Simulation summary

## the aqueous equilibrium [Hg(C2HO4)(H2O)5]⁺ ⇌ [Hg(C2O4)(H2O)3] + 2 H2O + H⁺, ligand, in any protonation state: oxalate
ωB97M-V/C-PCM//B3LYP-D4 with no outer waters and a literature proton hydration energy results
remark: the same calculation in ωB97M-V/SMD missed its lab check
−log Ka at 25 °C: 0.0

## the aqueous equilibrium [Mn(C4H4O6)(H2O)3] ⇌ [Mn(C4H3O6)(H2O)3]⁻ + H⁺, ligand, in any protonation state: L-tartrate
ωB97M-V/SMD//B3LYP-D4 with no outer waters and a literature proton hydration energy results
remark: this method missed its lab check; the method's mean absolute error on like measurements is 4.1 log units
−log Ka at 25 °C: 11.0
ΔrG⦵(25 °C): 63.0 kJ/mol

## acid dissociation [Fe(C6H5O2)(H2O)4]⁺ ⇌ [Fe(C6H4O2)(H2O)4] + H⁺ in water, ligand, in any protonation state: catecholate
PBE0-D3(BJ)/SMD//B3LYP-D4 with no outer waters and a literature proton hydration energy results
remark: the same calculation in ωB97M-V/SMD missed its lab check; the method's mean absolute error on like measurements is 4.1 log units
−log Ka at 25 °C: 9.2

## dissociation of aqueous [TaO(C2HO4)(C2O4)(H2O)2] into H⁺ and [Ta(C2O4)2(OH)2(H2O)]⁻, ligand, in any protonation state: oxalate
PBE0-D3(BJ)/SMD//B3LYP-D4 with no outer waters and a literature proton hydration energy results
remark: the same calculation in ωB97M-V/SMD missed its lab check; the method's mean absolute error on like measurements is 4.1 log units
−log Ka at 25 °C: -7.2

## reaction [Sc(H2PO4)(H2O)5]²⁺ ⇌ [Sc(HPO4)(H2O)5]⁺ + H⁺ in aqueous solution, ligand, in any protonation state: phosphate
ωB97M-V/SMD//B3LYP-D4 with 12 explicit outer waters results
remark: this method missed its lab check; the method's mean absolute error on like measurements is 1.6 log units
−log Ka at 25 °C: 1.3
ΔrG⦵(25 °C): 7.2 kJ/mol

## acid–base equilibrium [Au(C3H4N2)(H2O)3]³⁺ ⇌ H⁺ + [Au(C3H4N2)(OH)(H2O)2]²⁺ in aqueous medium, ligand, in any protonation state: pyrazole
r2SCAN-D4/SMD//B3LYP-D4 with 12 explicit outer waters results
remark: the same calculation in ωB97M-V/SMD missed its lab check; the method's mean absolute error on like measurements is 2.6 log units
−log Ka at 25 °C: -3.7

## reaction [Y(H3SiO4)(H2O)7]²⁺ ⇌ [Y(H3SiO4)(OH)(H2O)6]⁺ + H⁺ in aqueous solution, ligand, in any protonation state: silicate
ωB97M-V/SMD//B3LYP-D4 with no outer waters and a literature proton hydration energy results
remark: this method missed its lab check; the method's mean absolute error on like measurements is 4.1 log units
−log Ka at 25 °C: 6.8
ΔrG⦵(25 °C): 38.8 kJ/mol

## aqueous equilibrium [Sr(C2H5O7P2)(H2O)7]⁻ ⇌ [Sr(C2H4O7P2)(H2O)5]²⁻ + 2 H2O + H⁺, ligand, in any protonation state: 1-hydroxyethane-1,1-diphosphonate
LC-ωPBE-D3(BJ)/SMD//B3LYP-D4 with no outer waters and a literature proton hydration energy results
remark: the same calculation in ωB97M-V/SMD missed its lab check; the method's mean absolute error on like measurements is 4.1 log units
−log Ka at 25 °C: 11.8

## solution-phase equilibrium [Bi(H3SiO4)(H2O)7]²⁺ ⇌ [Bi(H3SiO4)(OH)(H2O)5]⁺ + H⁺ + H2O (solvent: water), ligand, in any protonation state: silicate
PBE0-D3(BJ)/SMD//B3LYP-D4 with no outer waters and a literature proton hydration energy results
remark: the same calculation in ωB97M-V/SMD missed its lab check; the method's mean absolute error on like measurements is 4.1 log units
−log Ka at 25 °C: 1.9

## reaction of [Hg(C2H5NO2)(OH)]⁺ with H2O in water to give [Hg(C2H4NO2)(OH)(H2O)] and H⁺, ligand, in any protonation state: glycinate
PBE0-D3(BJ)/SMD//B3LYP-D4 with no outer waters and a literature proton hydration energy results
remark: the same calculation in ωB97M-V/SMD missed its lab check; the method's mean absolute error on like measurements is 4.1 log units
−log Ka at 25 °C: 3.7

## conversion of [Sn(C2O4)(H2O)2] to [Sn(C2O4)(OH)]⁻ in water by H⁺ dissociation coupled with H2O elimination, ligand, in any protonation state: oxalate
ωB97M-V/SMD//B3LYP-D4 with no outer waters and a literature proton hydration energy results
remark: this method missed its lab check; the method's mean absolute error on like measurements is 4.1 log units
−log Ka at 25 °C: 2.0
ΔrG⦵(25 °C): 11.2 kJ/mol

## H⁺ dissociation from aqueous [TaO(C6H4O2)(OH)2(H2O)]⁻ to form [TaO(C6H4O2)(OH)3]²⁻, ligand, in any protonation state: catecholate
r2SCAN-D4/SMD//B3LYP-D4 with no outer waters and a literature proton hydration energy results
remark: the same calculation in ωB97M-V/SMD missed its lab check; the method's mean absolute error on like measurements is 4.0 log units
−log Ka at 25 °C: 11.7